Calculated properties

Within r2SCAN+rVV10, an F atom (bonded to B) of intact adsorbed BF3 on hydroxylated m-ZrO2(-111) at a bridging OH coverage of 4.5 nm⁻² (adsorbed at a surface density of 0.75 × 10¹⁴ per cm²) (remark: a bond of the surface opens) is found to have a bond length F-B of 1.37 Å and a height above the adsorbate-free surface's top heavy atom of 1.4 Å.